compound & symmetry & system & method & remark & result \\
\hline
isolated system of one neutral ruthenium atom and one neutral bismuth atom & - & lowest state found, E(AB) − E(A) − E(B) & scalar-relativistic Hartree-Fock & not checked against measurements; lacks spin-orbit coupling, which matters here & interaction potential at an internuclear distance of 1.2 Å 139.5 eV; interaction potential at an internuclear distance of 1.3 Å 94.00 eV; interaction potential at an internuclear distance of 1.4 Å 63.89 eV; interaction potential at an internuclear distance of 1.5 Å 43.19 eV; interaction potential at an internuclear distance of 1.6 Å 29.06 eV; interaction potential at an internuclear distance of 1.8 Å 12.99 eV \\
rhombohedral AlF3 & - & indium replacing aluminum, using elemental reference phases for the atomic chemical potentials & r2SCAN with HSE06 band edges & not converged with the cell's size; not checked against measurements & defect formation enthalpy with the Fermi energy at midgap 4.87 eV; q minimizing the formation energy E_f(q) at E_F = E_g/2 above the VBM 0.00 e \\
gas-phase dissociation CHF=CH⁻ → C2HF⁻ + H & - & parent molecule: 2-fluorovinyl radical & ωB97M-V//ωB97X-D3(BJ) & not checked against measurements & D(0 K) 3.89 eV \\
Me2S adsorbed on α-cristobalite SiO2(101) with 4.9 single silanols per nm² & - & coverage 0.61 per nm², intact & rev-vdW-DF2//r2SCAN+rVV10 & the same calculation in r2SCAN+rVV10 missed its lab check & E_slab+ads − E_slab − E_ads,free -0.59 eV \\
the gas-phase reaction AlH2(tBu) → AlH3 + Me2C=CH2 & - & - & r2SCAN-D4//PBE0-D3(BJ) & not checked against measurements & enthalpy of reaction at 298 K 87.8 kJ mol⁻¹ \\
short-circuited W(110)/Hf0.5Zr0.5O2(001)/W(110) capacitor with a polar Pca2_1 film & - & 8 cation planes thick, ordered alloy, at -2% biaxial strain, bcc W strained to fit the film, abrupt single-domain model, polarization counted from cubic fluorite, at the interface that the polarization points toward & r2SCAN+rVV10 & not checked against measurements & film–electrode spacing, measured from the outermost cations to the first electrode plane 2.57 angstrom; buckling of the first electrode layer 0.32 angstrom; Bader charge per unit area of the electrode half nearer the interface -0.11 e/nm²; mean O Bader charge (outermost O sites of the film) -1.26 e; greatest out-of-plane protrusion of the film's O atoms past its interfacial cation layer 0.90 angstrom \\
Pt & Fm-3m & self-supporting film (orientation (110), thickness 3.05 nm), 22 ML thick & r2SCAN on rescaled PBEsol geometries & this method missed its lab check on elements' work functions & Φ 5.34 eV \\
anatase-phase TiO2 in which 1 Zn and 2 Ta replace Ti atoms in a cell of 8 formula units & - & lowest-energy ordering found, mechanically free, monoclinic Cm, ideal anatase axes chosen so that a ≤ b & LDA & the same calculation in r2SCAN+rVV10 missed its lab check & soft-mode frequency (E ∥ a) 98 cm-1; frequency of the soft mode polarized along b 137 cm-1; c-axis soft-mode frequency 286 cm-1; fractional soft-mode contribution to ε_ion along a 0.28; soft-mode fraction of the ionic dielectric constant along b 0.19; relative contribution of the soft mode to the lattice dielectric constant along c 0.15 \\